Calculated properties

| Compound | System | Method | Remark | Result |
|---|---|---|---|---|
| amorphous In-Ga-Zn-O (In:Ga:Zn = 2:1:2) | Ga atom (bonded to 4 O at 1.82 to 1.86 Å) (the lower in coupling of 2 such), sample 5, generated by quenching, no defect introduced | HSE06 on r2SCAN geometries | such values missed their lab check; a learned potential made the glass | C_Q(⁷¹Ga) -6.0 MHz |
| amorphous In-Ga-Zn oxide (In:Ga:Zn = 1:4:1) | Ga atom (bonded to 4 O; 3.26 Å from the defect) at interstitial H (charge +1; as a hydroxyl; nearest metals Zn at 2.4 Å, Ga at 2.6 Å, In at 2.7 Å, Ga at 2.9 Å and Ga at 3.3 Å) | LAK on r2SCAN geometries | such values missed their lab check; a learned potential made the glass | C_Q(⁷¹Ga) -12.7 MHz |
| amorphous InGaZnO4 of low density (5.24 g/cm³) | Ga atom (bonded to 4 O; 4.00 Å from the defect) at an O vacancy (charge +2; the missing O was bonded to 1 In, 1 Ga and 1 Zn; nearest metals Zn at 1.8 Å, In at 2.3 Å, Ga at 2.5 Å, Ga at 3.5 Å and In at 4.0 Å) | HSE06 on r2SCAN geometries | such values missed their lab check; a learned potential made the glass; includes a lasting rearrangement of the glass | C_Q(⁷¹Ga) 25.9 MHz |
| non-crystalline Ga-Zn oxide of metal composition Ga:Zn = 1:1 | Ga atom (bonded to 5 O; 2.83 Å from the defect) at interstitial H (charge -1; as a hydroxyl; nearest metals Ga at 2.4 Å, Zn at 2.5 Å, Zn at 2.5 Å, Ga at 2.8 Å and Ga at 3.0 Å) | r²SCAN | such values missed their lab check; a learned potential made the glass; metals trap two of the electrons | C_Q(⁷¹Ga) -15.0 MHz; quadrupolar asymmetry parameter ηQ 0.56 |
| non-crystalline Ga-Zn oxide of metal composition Ga:Zn = 2:1 | Ga atom (bonded to 4 O; 3.63 Å from the defect) at an O vacancy (charge 0; the missing O was bonded to 2 Ga and 1 Zn; nearest metals Ga at 1.4 Å, Ga at 1.7 Å, Zn at 2.3 Å, Ga at 3.1 Å and Ga at 3.1 Å) | HSE06 on r2SCAN geometries | such values missed their lab check; a learned potential made the glass | C_Q(⁷¹Ga) -18.0 MHz |
| amorphous In-Ga-Zn-O (In:Ga:Zn = 4:1:1) | Ga atom (bonded to 4 O at 1.80 to 1.88 Å), sample 5, generated by quenching, no defect introduced | HSE06 on r2SCAN geometries | such values missed their lab check; a learned potential made the glass | C_Q(⁷¹Ga) -18.7 MHz |
| amorphous In-Ga-Zn-O (In:Ga:Zn = 2:3:1) | Ga atom (neighbours O at 1.81, 1.87 and 1.89 Å; H at 1.61 Å; nearest metal Zn at 3.01 Å; 1.61 Å from the defect) at an O vacancy holding one H (charge +1; as H on metal; the missing O was bonded to 2 In, 1 Ga and 1 Zn; nearest metals Ga at 2.1 Å, In at 2.2 Å, Zn at 2.3 Å, In at 2.9 Å and Ga at 3.5 Å) | r²SCAN | such values missed their lab check; a learned potential made the glass | C_Q(⁷¹Ga) 21.6 MHz; quadrupolar asymmetry parameter ηQ 0.59 |
| non-crystalline Ga-Zn oxide of metal composition Ga:Zn = 5:1 | Ga atom (bonded to 4 O; 3.24 Å from the defect) at an O vacancy (charge 0; the missing O was bonded to 1 Ga and 2 Zn; nearest metals Ga at 1.5 Å, Zn at 1.6 Å, Zn at 2.5 Å, Ga at 3.2 Å and Ga at 3.5 Å) | r²SCAN | such values missed their lab check; a learned potential made the glass; the sign means little, as η is near 1 | C_Q(⁷¹Ga) -20.0 MHz; quadrupolar asymmetry parameter ηQ 0.91 |
| amorphous In-Ga-Zn-O (In:Ga:Zn = 3:2:1) | Ga atom (bonded to 4 O at 1.79 to 1.93 Å), sample 4, generated by quenching, no defect introduced | r²SCAN | such values missed their lab check; a learned potential made the glass | C_Q(⁷¹Ga) 22.4 MHz; quadrupolar asymmetry parameter ηQ 0.78 |
| non-crystalline In-Ga oxide of metal composition In:Ga = 1:5 | Ga atom (bonded to 4 O at 1.82 to 1.88 Å), sample 6, generated by quenching, no defect introduced | HSE06 on r2SCAN geometries | such values missed their lab check; a learned potential made the glass; the sign means little, as η is near 1 | C_Q(⁷¹Ga) -13.3 MHz |
| Ga₂O₃ (amorphous) | Ga atom (neighbours O at 1.88, 1.88, 2.04 and 2.05 Å; H at 1.55 Å; nearest metal Ga at 2.89 Å; 1.55 Å from the defect) at an O vacancy holding one H (charge -1; as H on metal; the missing O was bonded to 3 Ga; nearest metals Ga at 1.5 Å, Ga at 1.8 Å, Ga at 2.2 Å, Ga at 3.3 Å and Ga at 3.4 Å) | HSE06 on r2SCAN geometries | such values missed their lab check; a learned potential made the glass; metals trap two of the electrons | C_Q(⁷¹Ga) -23.4 MHz; quadrupolar asymmetry parameter ηQ 0.73 |
| amorphous In-Ga-Zn-O (In:Ga:Zn = 1:2:1) | Ga atom (bonded to 4 O at 1.83 to 1.96 Å), sample 8, generated by quenching, no defect introduced | r²SCAN | such values missed their lab check; a learned potential made the glass | C_Q(⁷¹Ga) -15.3 MHz; quadrupolar asymmetry parameter ηQ 0.23 |
| non-crystalline In-Ga oxide of metal composition In:Ga = 1:2 | Ga atom (bonded to 4 O; 3.59 Å from the defect) at an O vacancy holding two H (charge 0; as two H on metals; the missing O was bonded to 2 In and 1 Ga; nearest metals Ga at 1.9 Å, Ga at 2.7 Å, In at 2.9 Å, Ga at 3.2 Å and In at 3.3 Å) | LAK on r2SCAN geometries | such values missed their lab check; a learned potential made the glass; the sign means little, as η is near 1 | C_Q(⁷¹Ga) -23.4 MHz |
| non-crystalline In-Ga oxide of metal composition In:Ga = 1:1 | Ga atom (bonded to 5 O at 1.90 to 1.99 Å), sample 7, generated by quenching, no defect introduced | r²SCAN | such values missed their lab check; a learned potential made the glass | C_Q(⁷¹Ga) 19.8 MHz; quadrupolar asymmetry parameter ηQ 0.39 |
| amorphous In-Ga-Zn-O (In:Ga:Zn = 1:3:2) | Ga atom (with a share of the trapped electrons; neighbours O at 1.88, 1.90 and 2.03 Å; nearest metal Zn at 2.47 Å; 1.57 Å from the defect) at an O vacancy with one H 3.9 Å away (charge -1; as H on metal; the missing O was bonded to 1 Ga and 3 Zn; the metals nearest to the vacant site are Ga at 1.6 Å, Zn at 1.6 Å, Ga at 2.0 Å, Ga at 3.2 Å and Ga at 3.3 Å) | r²SCAN | such values missed their lab check; a learned potential made the glass; it may ionize in a larger cell; metals trap two of the electrons, and in HSE06 such forms are almost never as stable as charge +1; the sign means little, as η is near 1 | C_Q(⁷¹Ga) -21.5 MHz; quadrupolar asymmetry parameter ηQ 0.91 |
| amorphous In-Ga-Zn-O (In:Ga:Zn = 5:1:6) | Ga atom (bonded to 4 O; 3.84 Å from the defect) at an O vacancy (charge +2; the missing O was bonded to 2 In and 2 Zn; nearest metals Zn at 2.2 Å, In at 2.2 Å, Zn at 2.6 Å, In at 2.6 Å and Ga at 3.3 Å) | r²SCAN | such values missed their lab check; a learned potential made the glass | C_Q(⁷¹Ga) -7.7 MHz; quadrupolar asymmetry parameter ηQ 0.70 |